DFT results

1. clean (111) facet of Cu, reaction [C6H6N]* + Ru(acac)2(CO)2 → acac* + [C6H6N]Ru(acac)(CO)2 (Ru(acac)2(CO)2 = bis(acetylacetonato)dicarbonylruthenium) at a full inhibitor layer of aniline (bound by aniline → C6H6N* + ½ H2; 5.4 per nm²), 1.48 nm² periodic slab model: r2SCAN+rVV10 (remark: not checked against measurements; a surface atom is drawn up, over an unknown barrier; from a constrained structure, not a true saddle) energy of the transition state with respect to the separated reactants 2.80 eV, ΔE‡ (from the adsorbed state) 3.33 eV
2. clean (110) facet of W, reaction [C5H14NSi]* + Y(MeCp)3 → MeCp* + [C5H14NSi]Y(MeCp)2* (Y(MeCp)3 = tris(methylcyclopentadienyl)yttrium) at a full inhibitor layer of (dimethylamino)trimethylsilane (bound by SiMe3(NMe2) → SiC5H14N* + ½ H2; 2.0 per nm²), 1.48 nm² surface unit cell, gas-phase pressure of 10 Pa: transition-state theory on r2SCAN+rVV10 (remark: not checked against measurements; from a constrained structure, not a true saddle; with estimated vibrations) lg(A/s⁻¹) for the forward reaction of the adsorbed reactant, T = 250 °C 13.1, log10[k(250 °C)/s⁻¹] for the adsorbed precursor state reacting -5.3
3. TiN(111), with a full layer of O in the places of the next N, and H on one O in three, carrying the product of O-H* + CoCp(CO)2 → O-Co(CO)2* + CpH, reaction Co(CO)2* + H2 → Co(CO)(H2)* + CO, 0.93 nm² cell: RPBE//r2SCAN+rVV10 (remark: not checked against measurements; the precursor's own reaction is doubtful) energy of the transition state with respect to the separated reactants 1.22 eV, energy change of reaction from isolated reactants to adsorbed products 1.13 eV, ΔE_rxn (separated reactants → separated products) 1.10 eV, energy required to desorb the gaseous product -0.03 eV
4. bare Ru(0001), trihydrido(trimethylamine)aluminium adsorbed on a full inhibitor layer of (dimethylamino)trimethylsilane (bound by SiMe3(NMe2) → SiC5H14N* + ½ H2; 1.9 per nm²), less one molecule per cell,, 1.57 nm² cell: transition-state theory on optB88-vdW//r2SCAN+rVV10 (remark: not checked against measurements; with estimated vibrations) Arrhenius activation energy E_a,des for desorption of the intact molecule, T = 250 °C 3.39 eV, base-10 logarithm of the rate constant for desorption of the intact molecule in s⁻¹ at 150 °C -23.5, base-10 logarithm of the rate constant for desorption of the intact molecule in s⁻¹ at 250 °C -15.8, base-10 logarithm of the rate constant for desorption of the intact molecule in s⁻¹ at 350 °C -10.5
5. bare amorphous HfO2 surface, MoO2Cl2 adsorbed on a full inhibitor layer of aniline (bound by aniline → C6H6N* + H*; 1.7 per nm²), less one molecule per cell,, 1.19 nm² periodic slab model: rev-vdW-DF2//r2SCAN+rVV10 (remark: not checked against measurements; one patch of a glass that a learned potential made; the reference layer relaxed to a lower form) non-dissociative adsorption energy (negative if bound) -1.71 eV
6. clean (110) facet of Mo, reaction Mo(CO)6 → Mo(CO)5* + CO* at a full inhibitor layer of iodoethane (bound by EtI → C2H5* + I*; 2.6 per nm²), less one molecule per cell,, 1.54 nm² periodic slab model: optB88-vdW//r2SCAN+rVV10 (remark: not checked against measurements; from a constrained structure, not a true saddle; other bonds change too; the inhibitors move aside, over an unknown barrier; the top is only an upper limit; the top may be a constrained point on the way into the layer) energy of the transition state with respect to the separated reactants -1.16 eV, transition-state energy difference between the inhibited and uninhibited surfaces (inhibited − uninhibited, each at its best site) 3.16 eV
7. a-SiO2 (4.1 OH/nm²), reaction O-[C4H12NSi]* + Mo(NMe2)4 → O-Mo(NMe2)3* + [C4H12NSi]NMe2 (Mo(NMe2)4 = tetrakis(dimethylamido)molybdenum) at a full inhibitor layer of bis(dimethylamino)dimethylsilane (bound by SiMe2(NMe2)2 + H* → SiC4H12N* + C2H7N; 2.1 per nm²), 1.45 nm² periodic slab model: rev-vdW-DF2//r2SCAN+rVV10 (remark: not checked against measurements; one patch of a glass that a learned potential made; the slab has a lower form) ΔE_rxn (separated reactants → separated products) 0.41 eV